Computed values

## monoclinic AlGaSc2O6 (space group Cm, no. 8), (100) in-plane biaxial strain of +1.2%
GGA-PBEsol results
longest distance from O to its first shell of neighbours: 2.181 Å
strain normal to the (100) plane: -1.079 %

## monoclinic Zn2Sn3MgO6 (space group Pm, no. 6), (001) in-plane biaxial strain of -1.5%
PBE+D3(BJ) results
longest distance from O to its first shell of neighbours: 2.305 Å
strain normal to the (001) plane: 1.176 %

## NbWV2O8 (space group P2/m), +1.5% uniaxial strain along [100]
GGA-PBE results
longest distance from O to its first shell of neighbours: 2.032 Å
mean transverse strain: -0.584 %

## monoclinic GaZn2AgO4 (space group P2/m, no. 10), pressure: 6 GPa
GGA-PBEsol results
longest distance from O to its first shell of neighbours: 2.222 Å
change in volume: -3.650 %

## orthorhombic Ru3NbO8 (space group Cmmm, no. 65), (100) in-plane biaxial strain of +1%
GGA-PBE results
longest distance from O to its first shell of neighbours: 2.062 Å
strain normal to the (100) plane: -0.501 %

## monoclinic ordered Mg0.5Zn0.5O (space group Pm, no. 6), (001) in-plane biaxial strain of +1%
GGA-PBE results
longest distance from O to its first shell of neighbours: 2.191 Å
strain normal to the (001) plane: -0.573 %

## MgCdGa2Al2O8 (space group Imm2), -2% uniaxial strain along [100]
r²SCAN results
longest distance from O to its first shell of neighbours: 2.094 Å
mean transverse strain: 0.566 %

## lithium niobate-type zinc metagermanate, biaxially strained by +2% in the (10-10) plane, cell otherwise fixed
GGA-PBE results
remark: doubtful
longest distance from O to its first shell of neighbours: 2.049 Å

## orthorhombic ordered Zr0.75Hf0.25O2 (space group Amm2, no. 38), (001) in-plane biaxial strain of -0.75%
GGA-PBEsol results
longest distance from O to its first shell of neighbours: 2.071 Å
strain normal to the (001) plane: 0.323 %

## alpha-cadmium(II) sulfate, (001) in-plane biaxial strain of -1.5%
GGA-PBE results
longest distance from O to its first shell of neighbours: 1.512 Å
strain normal to the (001) plane: 1.548 %

## BiGaO3 (space group C2/m), +1.6% uniaxial strain along [001]
GGA-PBE results
longest distance from O to its first shell of neighbours: 2.126 Å
mean transverse strain: -0.432 %

## orthorhombic WTiO5 (space group Amm2, no. 38), (001) in-plane biaxial strain of -1.2%
GGA-PBEsol results
longest distance from O to its first shell of neighbours: 2.025 Å
strain normal to the (001) plane: 0.882 %